{"formula": "Y5InGe2", "sg": "I4/mcm, No. 140", "xc": "DFT-r2SCAN", "worst-axis ρ_0λ [×10⁻¹⁶ Ω m²]": 51.3, "spin polarisation of the current [%]": -26}